First-principles data

Task: estimate the PBEsol result for GeSi3O8 in Cmmm.
Answer: calculated direct gap Eg,dir 3.874 eV

Task: estimate the LDA result for trigonal Ge2InTe5Y in P3m1 (biaxially strained by -3% in the (0001) plane).
Answer: calculated energy band gap 0.00 eV